1. rhombohedral perovskite lanthanum aluminium oxide, Hf replacing Al paired with a missing La atom, minimum-energy configuration at every charge state: DD-r²SCAN (remark: rough, as the host's stress is far from linear; not checked against measurements) V$_{rel}$ (q = -2, E$_{F}$ = VBM) 13.8 Å³, Ω$_{rel}$ for q = -2 with E$_{F}$ at the conduction-band minimum 16.5 Å³, biaxial strain coefficient of the formation energy ((001) plane, tensile strain positive) in charge state -2, Fermi energy at the valence-band maximum -241 meV/%, rate of change of the formation energy with uniaxial-stress tensile strain along [100], q = -2, Fermi energy at the valence band edge, lowest value over orientations -98 meV/%, maximum strain derivative of the defect formation energy over orientations, uniaxial tension along [100], charge state -2, Fermi level at the VBM -28 meV/%
2. MgO [Fm-3m], Ca on Mg's site next to a vacancy of Mg, in the lowest form on its migration path: DFT (PBEsol) (remark: not checked against measurements) V$_{rel}$ (q = -2, E$_{F}$ = VBM) 13.0 Å³, Ω$_{rel}$ for q = -2 with E$_{F}$ at the conduction-band minimum -6.5 Å³
3. elemental silicon (Si), substitutional B paired with substitutional S, minimum-energy configuration at every charge state: r2SCAN meta-GGA V$_{rel}$ (q = +1, E$_{F}$ = VBM) -11.3 Å³, Ω$_{rel}$ for q = +1 with E$_{F}$ at the conduction-band minimum -14.1 Å³, biaxial strain coefficient of the formation energy ((001) plane, tensile strain positive) in charge state +1, Fermi energy at the valence-band maximum 86 meV/%, rate of change of the formation energy with uniaxial-stress tensile strain along [110], q = +1, Fermi energy at the valence band edge, lowest value over orientations 1 meV/%, maximum strain derivative of the defect formation energy over orientations, uniaxial tension along [110], charge state +1, Fermi level at the VBM 79 meV/%
4. sapphire (aluminum(III) oxide), C replacing O paired with F replacing O, minimum-energy configuration at every charge state: HSE06 hybrid DFT (remark: not checked against measurements) relaxation volume ΔV$_{rel}$ of the 0 charge state 7.7 Å³